First-principles data

When orthorhombic Y2CoC [Immm, #71] is calculated with r2SCAN, the density is 5.04 g/cm³, the energy above competing phases is 41 meV/atom, the cohesive energy is 5.44 eV/atom and the states at Fermi level is 0.60 per eV per atom.